r²SCAN+rVV10 gives Sr2NiCu [P63/mmc] a density of states within about 0.2 eV of the Fermi level of 0.750 states/eV per atom.
r²SCAN-L predicts that rhombohedral SnCuNa2Cl6 [#146] (under 1 GPa pressure) has a density of states within about 0.2 eV of the Fermi level of 0.213 states/eV per atom.
DFT (PBEsol) predicts that tetragonal PdCoSi [#129] has a density of states within about 0.2 eV of the Fermi level of 0.506 states/eV per atom.
BLYP gives Hf4Ti2SiGe3 [Amm2] (+2.4% uniaxial strain along [100]) a density of states within about 0.2 eV of the Fermi level of 0.977 states/eV per atom.
hybrid DFT (HSE06) gives tetragonal GaPtZr4 [#97] a density of states within about 0.2 eV of the Fermi level of 0.639 states/eV per atom.
r²SCAN+rVV10 gives trigonal TiK2N2 [#164] a density of states within about 0.2 eV of the Fermi level of 0.450 states/eV per atom.
DFT (LDA) predicts that tetragonal NiBa3N2O [#123] has a density of states within about 0.2 eV of the Fermi level of 0.518 states/eV per atom, a spin polarisation near the Fermi level of 2.40 % and a largest spin moment on one atom of 0.637 μB.
DFT (r2SCAN) predicts that tetragonal Mn3SrO4 [#123] has a density of states within about 0.2 eV of the Fermi level of 0.248 states/eV per atom and a largest spin moment on one atom of 3.873 μB.